Formula & Symmetry & Case & Functional & Remark & Result \\
\hline
FePdNi6 & P-6m2, #187 & neutral iron-on-nickel antisite (Fe_Ni) (site 1 of 2), supercell of 24 atoms & HISS & doubtful: the cells may be in different spin or electronic states, so their differences needn't come from the stated change & density of states within about 0.4 eV of the Fermi energy 0.225 states/eV per atom; degree of spin polarisation around EF -21.30 %; net spin magnetisation per cell 28.73 Bohr magnetons \\
PtPdF5 & C2/c, #15 & - & r2SCAN & - & density of states within about 0.4 eV of the Fermi energy 0.408 states/eV per atom \\
NiAg2Al4 & I4mm, #107 & neutral aluminum vacancy (V_Al) (next to 4 Ni), supercell of 35 atoms & LDA & - & density of states within about 0.4 eV of the Fermi energy 0.398 states/eV per atom \\
Ta2Ir2Au & P4/mbm, #127 & titanium substitutional on tantalum (Ti_Ta), 12.5% Ti-doped & HSE06 & - & density of states within about 0.4 eV of the Fermi energy 0.410 states/eV per atom \\
Y2Ni4Ge3Si & P-4m2, #115 & - & LDA & - & density of states within about 0.4 eV of the Fermi energy 0.553 states/eV per atom \\
La2Rh3Ge & R-3m & neutral La vacancy, 24-atom cell & HSE12 & - & density of states within about 0.4 eV of the Fermi energy 0.382 states/eV per atom \\
CaMg2Ag4 & I4/mmm, #139 & - & r2SCAN & - & density of states within about 0.4 eV of the Fermi energy 0.345 states/eV per atom \\
Sn2S3Te & P1, #1 & selenium substitutional on tellurium (Se_Te) (site 1 of 2), 1 in every 4 substituted & optB86b-vdW & - & density of states within about 0.4 eV of the Fermi energy 0.143 states/eV per atom \\
Sc2Co3Pt & R-3m, #166 & neutral oxygen at an interstitial site (O_i), supercell of 24 atoms & PBEsol & - & density of states within about 0.4 eV of the Fermi energy 0.970 states/eV per atom; degree of spin polarisation around EF -30.03 %; net spin magnetisation per cell 9.148 Bohr magnetons; maximum spin magnetic moment on a single atom 1.002 Bohr magnetons \\
BaCu2Sb2 & P4/nmm & neutral Sb vacancy (4-fold site), 30-atom cell & r2SCAN+SOC & - & density of states within about 0.4 eV of the Fermi energy 0.302 states/eV per atom \\
delafossite PtCoO2 & - & calcium substitutional on platinum (Ca_Pt), 25% Ca-doped & rev-vdW-DF2 & - & density of states within about 0.4 eV of the Fermi energy 0.210 states/eV per atom \\
RhNiCu6 & P4/mmm & - & TM & - & density of states within about 0.4 eV of the Fermi energy 0.794 states/eV per atom \\